First-principles data

Calculations on ordered PbS0.6Te0.4 (space group R-3m, #166) with PBEsol yield an electron band mass of 0.12 m_e.
Calculations on an atomically thin sheet of MnBi2Te4 (ε_biax = +6% in plane) with PBEsol yield a net spin moment of 0.71 μB per atom.